PBEsol predicts that InBiTe2 (space group Cm) has a shear modulus (Hill average) of 15.49 GPa, a Young's modulus (Hill average) of 39.88 GPa, a Poisson's ratio (Hill average) of 0.288, a longitudinal speed of sound in a polycrystal of 2.675 km/s, a transverse speed of sound in a polycrystal of 1.460 km/s and an elastic Debye temperature of 151.0 K.

r²SCAN+D4 gives a (110)-oriented surface of KHSeO3 (space group P-1, #2) (10.0 Å film) a calculated band gap of 4.7 eV.

r2SCAN predicts that a (11-20)-oriented surface of BaPtBi intermetallic (space group P6_3/mmc, #194) (4.7 Å film) has a surface energy of 0.5 J/m2.

HSE06 gives a neutral W_Mo center in a sheet of ordered W0.5Mo0.5SeTe (36-atom cell) a height between the outermost atoms of 3.633 Å, a mean outward shift of the defect site's first shell of neighbours of 0.006 Å and a largest shift of a host atom of 0.008 Å.

LDA gives a neutral V_Mg center (site 1 of 3) in magnesium chromium manganese oxide (Mg6CrMnO8) (space group P4/mmm, #123) (32-atom cell, from the pure elements) (remark: doubtful: it includes the strain energy of another functional's geometry) a defect formation energy of -1.5 eV.

r2SCAN predicts that Cu2Ir2S3O3 (space group Cm, #8) has a calculated band gap of 0.0 eV.

PBEsol gives a (11-20)-oriented surface of SrMgZn2 intermetallic (space group R-3m, #166) (6.9 Å film) a work function of 3.5 eV.

SevenNet-0 (machine-learned potential) gives La2Pd6B (space group R-3m) (remark: doubtful: it relaxed to a cell whose proportions differ from the given one's by over 8%) a shear modulus (Hill average) of 23.58 GPa, a Young's modulus (Hill average) of 66.82 GPa, an elastic constant C11 of 177.6 GPa, an elastic constant C12 of 112.2 GPa, an elastic constant C44 of 18.91 GPa and a Poisson's ratio (Hill average) of 0.417.